Calculated properties

- hexagonal InN in P63mc, 90° 1/3⟨1-100⟩ partial dislocation on the basal plane, Burgers vector 1/3⟨1-100⟩, line along ⟨11-20⟩, glide plane (0001), core structure: glide set, with the double-period reconstruction, dipole array with cores 17 Å apart: r2SCAN (remark: not checked against measurements; the cell has little or no gap, so it may not be converged) minimum In-N bond length at the In core 2.13 Å, longest In–N bond length in the In dislocation core 2.25 Å, length of the shortest indium-indium bond at the In core 2.85 Å, largest In–In bond distance at the In core 2.86 Å